Computed values

Compound & Space group & System & Method & Remark & Electron effective mass m* [m_0] \\
\hline
SrGe2I6 & C2/m & +2% biaxial strain in the (001) plane & r2SCAN & - & 0.54 \\
BeHgCd$_2$Te$_4$ & Cm, monoclinic & - & GLLB-SC & - & 0.09 \\
CsLiTeBr4Cl2 & C2 & at 4 GPa & r2SCAN & - & 0.89 \\
ordered Ga$_{0.5}$Al$_{0.5}$BAs$_2$ & Ima2, #46 & - & r2SCAN & - & 0.19 \\
ordered AlSe$_{0.5}$S$_{0.5}$ & R3m, #160 & - & LDA & - & 0.43 \\
Sn2SeTe & Pmn21 & +0.8% uniaxial strain along [100] & LDA & doubtful & 0.22 \\
CsNa2PO4 & I-42m & - & optB88-vdW & - & 0.44 \\
WMoS3Se & - & sheet, +1% uniaxial strain in its plane, at right angles to a shortest lattice vector & HSE06 & - & 0.35 \\
SiBi$_4$Se$_7$ & P$\bar{3}$m1, #164 & - & mTASK & - & 0.22 \\
AgCuHgSiS4 & I-4 & - & PBEsol & - & 0.11 \\
CaIrO3-type MgGeO$_3$ & - & -1% (001) biaxial strain & LDA & - & 0.31 \\
Li$_4$HF$_3$ & Pm$\bar{3}$m, #221 & - & WC & - & 1.21 \\
C$_4$H$_4$FN$_3$O & P2$_1$/c, #14 & P = 4 GPa & rVV10 & doubtful & 3.67 \\
LiLa2FeO6 & R-3 & -1.5% uniaxial strain along [0001] & r2SCAN & not the ground state & 1.49 \\
Li$_2$CdSiTe$_4$ & I$\bar{4}$2m, #121 & - & HSE12s & doubtful & 0.26 \\
NaNCO & R3m, #160 & (0001) biaxial strain, ε$_∥$ = +2.4%, ε$_⊥$ = 0 & LDA & - & 0.62 \\
RbNiO$_6$I & P312, #149 & - & PBEsol & doubtful: two programs disagree under PBEsol & 2.88 \\
RbMgCrI$_6$ & P312, #149 & - & HSE06 & doubtful: two programs disagree under PBEsol & 3.89 \\
SrSn$_2$NiF$_8$ & P2/m, #10 & - & r2SCAN & - & 0.90 \\
In$_2$Sc$_3$AlN$_6$ & Pm, #6 & - & PBEsol & - & 0.49 \\
C$_6$H$_6$N$_4$O$_2$ & P$\bar{1}$, #2 & - & rVV10 & doubtful: the cell isn't fully relaxed & 2.77 \\
GeSe$_2$ & Fdd2, #43 & sheared by +3.6% between the [100] and [010] axes & r2SCAN & - & 1.11 \\
SrMoO4 & I41/amd & - & LAK & - & 1.18 \\
PbCdF$_4$ & P4/mmm, #123 & - & optPBE-vdW & - & 0.51 \\